amorphous SiO2 surface with an F coverage of 4.1 nm⁻², ligand transfer F* + SiCl4 → Cl* + SiFCl3, which hands Cl to a top Si atom (originally bonded to 3 O and 1 F), 1.45 nm² surface cell by r2SCAN+rVV10 (remark: one patch of a glass that a learned potential made) → r(Cl-Si) at the TS, bond formed 2.28 Å, r(Si-F) at the TS, bond formed 1.96 Å, r(Si-Cl) at the TS, bond broken 2.22 Å, r(F-Si) at the TS, bond broken 1.82 Å, lower bound on the barrier's imaginary frequency along the reaction coordinate at the transition state 104 cm-1
otherwise adsorbate-free Si(001)-(2×1), reaction SiH2Cl* → SiH2* + Cl* (decomposition of an adsorbed fragment; the group's Cl moves to a surface Si atom that is two bonds from its site, and its Si atom bonds to a surface Si atom that is bonded to its site) at neighbouring atoms of two dimers in one row (Si-SiH2Cl and Si-Cl), 2.36 nm² surface cell by r2SCAN+rVV10 (remark: its electronic state is in doubt) → transition-state interatomic distance of the Cl–Si bond made in the reaction 2.27 Å, d(Si–Si) at the TS (bond formed) 3.04 Å, d(Si–Cl) at the TS (bond cleaved) 2.42 Å, lower bound on the size of the imaginary frequency along the reaction coordinate at the TS 135 cm-1